Simulation summary

An O atom (bonded to 1 In, 1 Ga and 1 Zn; 2.69 Å from the defect) at interstitial H (charge -1; as a hydroxyl; nearest metals Zn at 2.4 Å, Zn at 2.5 Å, Ga at 2.5 Å, Ga at 2.5 Å and In at 2.8 Å) in amorphous InGaZnO4 was studied in r2SCAN (remark: such values missed their lab check; a learned potential made the glass; metals trap two of the electrons, and in HSE06 such forms are almost never as stable as charge +1), where its ¹⁷O quadrupole coupling C_Q (eQV_zz/h) equals 5.46 MHz and its EFG asymmetry parameter η equals 0.13. The reaction O-H* + SiMe3(OMe) → O-SiMe3* + MeOH (first ligand exchange) on monoclinic HfO₂(-111) ALD starting surface with 2.3 terminal hydroxyls and 2.3 bridging hydroxyls (OH) per nm² (surface cell area 1.31 nm²) was studied in r2SCAN+rVV10 (remark: this method missed its lab check on barriers; the barrier may be largely the molecule's release from another site; the saddle covers only part of the step), where its activation barrier from the adsorbed state equals 0.86 eV, its apparent activation energy (TS relative to the separated reactants) equals -0.51 eV, its E_b,rev referenced to the adsorbed products equals 0.64 eV and its overall activation energy, largest rise from any state to a later one, with desorption included equals 1.36 eV. a 2-atom Sn cluster on α-cristobalite SiO2(101) with 4.9 single silanols per nm² (lowest form found, unreacted with the surface) was studied in rev-vdW-DF2 (remark: the same calculation in r2SCAN+rVV10 missed its lab check; the program warned about an electronic state), where its average binding energy per atom of the supported cluster, free-atom reference (positive = bound) equals 1.57 eV. Sb_N in beta-silicon nitride (P6₃/m) (lowest-energy structure taken separately for each charge) was studied in HSE06 (remark: not checked against measurements), where its (0/2-) level relative to the valence band maximum equals 4.71 eV, its rate of change with pressure of E_T − E_V for the (0/-2) level equals -4 meV/GPa and its pressure coefficient of E_C − ε(0/-2) equals 17 meV/GPa. A C atom (in C5H4; bonded to H and 2 C, and to Ru of the surface; C-C 1.41 to 1.47 Å, C-surface Ru 2.46 Å; one of 2 alike) of the adsorbed product of the step C5H5* → C5H4* + H* (earlier: Cp is adsorbed alone) on bare Ru(0001) (coverage 0.99 per nm²) was studied in PBEsol ΔSCF on r2SCAN+rVV10 geometries (remark: not checked against measurements; the product may have lower forms), where its core-level C 1s binding-energy shift (relative to C bonded to H and 2 C in gaseous CpH, 1.35 and 1.46 Å from its heavy neighbours, after adding the adsorbate-free surface's work function) equals -1.06 eV. Hᵢ in cubic yttria (Ia-3) (charge +1, atom: Y with 6 O at 2.22 to 2.36 Å and 1 H at 2.32 Å, 2.3 Å from the defect) was studied in r2SCAN, where its ground-state Bader charge of Y equals 2.18 e and its change in Y Bader charge relative to the perfect crystal equals -0.02 e. Ge(OEt)4 adsorbed on hydroxylated α-Al2O3(0001), with 15.3 bridging OH per nm² (coverage 0.73 per nm², intact) was studied in r2SCAN+rVV10, where its length of the shortest O-H···O H-bond, measured from the surface H atom to the acceptor equals 1.86 Å and its largest change in C-O bond length on adsorption equals 0.019 Å. The (Hᵢ + Pd_Si) complex in diamond cubic silicon (charge 0, spin 1/2, about C1 symmetry, nucleus: Si with 4 Si at 2.35 to 2.37 Å, 5.89 Å from the atom with the most spin) was studied in r2SCAN on HSE06 geometries (remark: the isotropic part lacks core polarization), where its A_iso(²⁹Si) equals -20.6 MHz and its anisotropic part b of the silicon-29 hyperfine interaction (where A∥ = a + 2b) equals -3.51 MHz. Within harmonic transition-state theory on optB88-vdW//rev-vdW-DF2, the reaction Mo((CH3)3CN)2* → Mo(CH3C(CH2)(CH3)N)((CH3)3CN)* + H* on Mo(110) (remark: the same calculation in rev-vdW-DF2 missed its lab check on barriers; a ligand is bound by another atom than usual) is found to have a decadic logarithm of the forward rate coefficient in s⁻¹ at 200 °C of 6.1, a decadic logarithm of the forward rate coefficient in s⁻¹ at 300 °C of 7.2, a decadic logarithm of the forward rate coefficient in s⁻¹ at 400 °C of 8.0 and a log10 of the reverse rate constant in s⁻¹ at 300 °C, per site at unit coverages of 1.2. Within r2SCAN+rVV10, a free-standing (100) film of 6 cation layers cut from antipolar orthorhombic (Pbca) Hf0.5Zr0.5O2 (indexed on a 10.0 × 5.2 × 5.1 Å cell, Hf and Zr in alternate planes, with 1 × (O replaced by 2 F) on each face per 27 Å² cell) (remark: not checked against measurements) is found to have a layer-averaged bond length for cation layer 1 (layer 1 outermost, both faces averaged) of 2.082 Å, a layer-averaged bond length for cation layer 2 (layer 1 outermost, both faces averaged) of 2.139 Å and a layer-averaged bond length for cation layer 3 (layer 1 outermost, both faces averaged) of 2.142 Å.